r²SCAN predicts that La4Mg (space group I4/mmm, No. 139) has an EFG asymmetry (Mg) of 0.00. r²SCAN gives the 197Au Mössbauer spectrum of TiAu3Zn5 (space group P63/mcm) an EFG asymmetry (Au) of 0.54. r²SCAN gives AgHgF4 (space group I4/mcm, No. 140) an EFG asymmetry (Ag) of 0.15, an electric field gradient (EFG) V_zz at mercury nuclei of 3.76 ×10²¹ V/m², an EFG asymmetry (Hg) of 0.00, a size of the Hg NMR quadrupolar coupling C_Q of 35.2 MHz and a highest-frequency Hg NQR line of 17.6 MHz. r²SCAN gives LiLu2IrO6 (space group P21/c, No. 14) an EFG asymmetry (Li) of 0.11. r²SCAN predicts that V3WIr4 (space group Cmmm, No. 65) has an EFG asymmetry (W) of 0.12. r²SCAN predicts that La2CoPtGe4 (space group Amm2, No. 38) has an EFG asymmetry (Co) of 0.15, an electric field gradient (EFG) V_zz at platinum nuclei of -7.01 ×10²¹ V/m² and an EFG asymmetry (Pt) of 0.75. r²SCAN predicts that HfAu8Zn2 (space group C2/m) has an EFG asymmetry (Hf) of 0.27. r²SCAN gives NiPdPt (space group Cmcm, No. 63) an EFG asymmetry (Ni) of 0.16. r²SCAN predicts that Lu3PtAl3Si2 (space group P-62m, No. 189) has an EFG asymmetry (Lu) of 0.11, an electric field gradient (EFG) V_zz at platinum nuclei of -1.84 ×10²¹ V/m² and an EFG asymmetry (Pt) of 0.00. r²SCAN predicts that Nb14WIr (space group Cmmm, No. 65) has an EFG asymmetry (W) of 0.26, an electric field gradient (EFG) V_zz at iridium nuclei of -4.53 ×10²¹ V/m², an EFG asymmetry (Ir) of 0.27, a size of the Ir NMR quadrupolar coupling C_Q of 89.3 MHz and a highest-frequency Ir NQR line of 45.2 MHz. r²SCAN predicts that Ir2InB (space group Imm2) has an EFG asymmetry (B) of 0.19. r²SCAN predicts that HfMnAu4 (space group C2/m, No. 12) has an EFG asymmetry (Hf) of 0.16. r²SCAN gives Ta2NbAu (space group Cmmm) an EFG asymmetry (Ta) of 0.05. r²SCAN predicts that TaIrB3 (space group Cmcm, No. 63) has an EFG asymmetry (Ta) of 0.21, an electric field gradient (EFG) V_zz at iridium nuclei of -10.7 ×10²¹ V/m² and an EFG asymmetry (Ir) of 0.74. r²SCAN predicts that Sr3Au4Si2 (space group C2/m) has an EFG asymmetry (Si) of 0.92. r²SCAN gives LaMg4Ir (space group Pmma, No. 51) an EFG asymmetry (La) of 0.42, an electric field gradient (EFG) V_zz at iridium nuclei of 22.5 ×10²¹ V/m² and an EFG asymmetry (Ir) of 0.46. r²SCAN predicts that Ag2IrO5 (space group C2/c, No. 15) has an EFG asymmetry (Ag) of 0.32, an electric field gradient (EFG) V_zz at iridium nuclei of 15.7 ×10²¹ V/m², an EFG asymmetry (Ir) of 0.49, a size of the Ir NMR quadrupolar coupling C_Q of 310 MHz and a highest-frequency Ir NQR line of 161 MHz. r2SCAN+rVV10 gives KLiIrBr6 (space group P-31c, No. 163) an EFG asymmetry (Ir) of 0.08, a size of the Ir NMR quadrupolar coupling C_Q of 519 MHz and a highest-frequency Ir NQR line of 260 MHz. r2SCAN+rVV10 gives Ba3Zn2As2P2 (space group C2/m, No. 12) an EFG asymmetry (Zn) of 0.30. r²SCAN gives RbPtGe2 (space group Cmcm, No. 63) an EFG asymmetry (Ge) of 0.57. r2SCAN+rVV10 gives Mg3GeI8 (space group R-3m, No. 166) an EFG asymmetry (Mg) of 0.54 and an EFG asymmetry (Ge) of 0.00. r²SCAN predicts that MgPd2Pt4 (space group C2/m, No. 12) has an EFG asymmetry (Pd) of 0.09. r2SCAN+rVV10 gives Ba2GaGeAs (space group Pmmn, No. 59) an EFG asymmetry (Ge) of 0.45. r²SCAN gives MgHfAu4 (space group C2/m, No. 12) an EFG asymmetry (Hf) of 0.79. r²SCAN gives BaPd2Pt (space group R-3m, No. 166) an EFG asymmetry (Pd) of 0.05. r²SCAN gives Ca3Ni6PtC2 (space group R-3m, No. 166) an EFG asymmetry (Ni) of 0.00, an electric field gradient (EFG) V_zz at platinum nuclei of -33.2 ×10²¹ V/m² and an EFG asymmetry (Pt) of 0.00. r²SCAN predicts that Ba8PdAu2Zn (space group P2/m, No. 10) has an EFG asymmetry (Pd) of 0.44, an electric field gradient (EFG) V_zz at gold nuclei of 1.96 ×10²¹ V/m² and an EFG asymmetry (Au) of 0.79. r²SCAN predicts that CoIr3 (space group Pmmm, No. 47) has an EFG asymmetry (Co) of 0.28. r²SCAN predicts that Li2Ag2Au2InAl (space group P-4m2) has an EFG asymmetry (Ag) of 0.06, an electric field gradient (EFG) V_zz at gold nuclei of -1.96 ×10²¹ V/m², an EFG asymmetry (Au) of 0.64, a size of the Au NMR quadrupolar coupling C_Q of 26.0 MHz and a highest-frequency Au NQR line of 13.8 MHz. r²SCAN gives La2Pt4AuSb3 (space group P-4m2, No. 115) an EFG asymmetry (La) of 0.41, an electric field gradient (EFG) V_zz at gold nuclei of 12.9 ×10²¹ V/m² and an EFG asymmetry (Au) of 0.00. r²SCAN predicts that SrPt5Ge2 (space group Immm, No. 71) has an EFG asymmetry (Ge) of 0.18. r²SCAN predicts that Y2CoIr3 (space group R-3m, No. 166) has an EFG asymmetry (Y) of 0.13 and an EFG asymmetry (Co) of 0.19.